{"formula": "rock-salt barium selenide", "sg": "Fm-3m", "xc": "MS2", "G_iso [GPa]": 22.9, "E (polycrystalline average) [GPa]": 57.5, "ν (polycrystalline)": 0.254, "second-order elastic constant C11 [GPa]": 89.0, "second-order elastic constant C12 [GPa]": 13.9, "second-order elastic constant C13 [GPa]": 13.9}